We ran LDA on KBaSb (space group P63/mmc) (remark: doubtful: it includes the strain energy of another functional's geometry) and found that its ΔHf is -0.84 eV/atom.
When TiNiPt2AlGa (space group Pmm2) (1 + 1 superlattice) is calculated with r²SCAN+rVV10 (remark: doubtful: it includes the strain energy of another functional's geometry), the ΔHf is -0.70 eV/atom.
We ran HSE on Mg2PtCu3 (space group R-3m) (remark: doubtful: it includes the strain energy of another functional's geometry) and found that its ΔHf is -0.41 eV/atom.
When Zn2VSe2S2 (space group C2) (m/n superlattice, m = 1, n = 1) is calculated with r²SCAN, the ΔHf is -0.77 eV/atom.
We ran GGA-PBEsol on Ti4CrMoCo2 (space group P4/mmm) (m/n superlattice, m = 1, n = 1) and found that its ΔHf is -0.24 eV/atom.
When NbMo5 (space group C2/m) is calculated with HSE, the ΔHf is -0.07 eV/atom.
Experiment gives In2O3 (cubic, Ia-3) a formation enthalpy of -925.79 kJ/mol (298.15 K). We ran GGA-PBEsol on indium(III) oxide (space group P-3m1) and found that its ΔHf is -1.53 eV/atom.
We ran GGA-PBEsol on BaPtGaSnGe (space group Aem2) (1 + 1 superlattice) and found that its ΔHf is -0.71 eV/atom.
When Pt2Co3Cu3 (space group R-3m) (m/n superlattice, m = 2, n = 2) is calculated with GGA-PBEsol, the ΔHf is -0.06 eV/atom.
When SrY2Se2S2 (space group P2/m) (m/n superlattice, m = 3, n = 3) is calculated with GGA-PBEsol, the ΔHf is -2.04 eV/atom.
We ran LAK on CsKAu2Cl8 (space group C2) (m/n superlattice, m = 1, n = 1) (remark: doubtful: it includes the strain energy of another functional's geometry) and found that its ΔHf is -1.20 eV/atom.
When BaSr3In4As2P2 (space group I4mm) (m/n superlattice, m = 1, n = 1) is calculated with PBEsol+D3(BJ) (remark: doubtful: it includes the strain energy of another functional's geometry), the ΔHf is -0.67 eV/atom.